{"formula": "clean surface of InGaZnO4 in the amorphous phase", "case": "C atom (bonded to H, 2 C and Co; one of 5 alike) of intact adsorbed CoCp(CO)2, coverage 0.86 per nm²", "xc": "PBEsol ΔSCF on r²SCAN+rVV10 geometries", "remark": "not checked against measurements; one small patch, and a learned potential made the glass; a bond of the surface opens", "core-level C 1s binding-energy shift (relative to C bonded to H, 2 C and Co in gaseous CoCp(CO)2) [eV]": -0.17}
{"formula": "O(2×1)/Mo(110) with threefold-hollow adsorption at θ_O = 0.5", "case": "C atom (in C9H17N2Zr; bonded to H, 2 C and Zr; one of 5 alike) of reacted ZrCp(NMe2)3 (split into C9H17N2Zr (on Mo and O) and C2H6N (on Mo)), coverage 0.89 per nm²", "xc": "PBEsol ΔSCF on r²SCAN+rVV10 geometries", "remark": "not checked against measurements; other products may be lower", "core-level C 1s binding-energy shift (relative to C bonded to H, 2 C and Zr in gaseous ZrCp(NMe2)3, after adding the adsorbate-free surface's work function) [eV]": 0.16}